First-principles data

At the G0W0@r2SCAN (with r2SCAN's spin-orbit coupling added) level, TiLaTlO4 (space group P4/nmm) shows a calculated least direct gap by G0W0 with spin-orbit coupling of 3.79 eV and a calculated excess of the least direct gap over the band gap by G0W0 with spin-orbit coupling of 0.00 eV.

According to r2SCAN, In10MgO16 (10-11) (space group R3m) (remark: may be polar) has a surface energy of 1.16 J/m2.